Computed values

Q: What does hybrid DFT (HSE06) give for a Si dangling bond (backed by three Si, a model of the Pb1 centre) near the interface of nitrided SiO<sub>2</sub>/Si(001) system (located in Si, interface 2 at a distance of 0.6 Å) (remark: one site in one model; this method failed its lab check)?
A: The vertical level above valence band of Si (charge 0 to -1) is 1.27 eV, the relaxation energy after the vertical transition (charge 0 to -1) is 0.39 eV, the vertical level above valence band of Si (charge -1 to 0) is 0.37 eV, the relaxation energy after the vertical transition (charge -1 to 0) is 0.51 eV and the mass-weighted displacement ΔQ between the charge states (0/-1) is 3.0 amu^½ Å.